First-principles data

GGA-PBEsol run on Cr3FeCo8 [Cm] finished: average nearest-neighbor distance around Cr (CN = 12) = 2.429 Å, average nearest-neighbor distance around Fe (CN = 12) = 2.422 Å
GGA-PBEsol run on Co₈Fe₃Cr [Cm] (remark: doubtful) finished: average nearest-neighbor distance around Cr (CN = 12) = 2.454 Å, average nearest-neighbor distance around Fe (CN = 12) = 2.456 Å
GGA-PBEsol run on Pd₄Pt₂Fe₄CrMn [P1̄] finished: average nearest-neighbor distance around Cr (CN = 12) = 2.688 Å
GGA-PBEsol run on Al₅Cr₂V₂ [Immm] finished: average nearest-neighbor distance around Cr (CN = 12) = 2.668 Å